Simulation summary

elemental silicon, (Al_Si–Fe_i) defect complex, charge 0, spin 3/2, about Cs symmetry, nucleus: Si with 4 Si at 2.32 to 2.35 Å, 4.82 Å from the atom with the most spin / HSE / ∫(ρ↑ − ρ↓) dV over the atom's Voronoi cell: 0.019 electrons / PAW-sphere s spin population of the atom: 0.003 electrons / integrated p spin density inside the atomic PAW sphere: 0.010 electrons